optB88-vdW predicts that Mo1 Zr1 in Pm-3m, No. 221 (lattice fixed to that of TiMo) has an electronic density of states near the Fermi level (within about 0.2 eV) of 1.263 states/eV per atom, a Fermi velocity averaged over the Fermi surface of 5.481 10⁵ m/s, a direction-averaged Drude plasma frequency of 9.580 eV and an orientation-averaged ρλ product of 3.879 10⁻¹⁶ Ω m².